Calculated properties

crystal  system  functional  remark  segregation energy from a substitutional site in bulk CoSi2 (negative if bound) [eV]
Cu substituting for Si at the Σ3 (112)[1-10] symmetric tilt grain boundary in fluorite CoSi2  substituting for Si 2.1 Å from the boundary plane, one solute atom per 1.04 nm²  r²SCAN  not checked against measurements  -0.55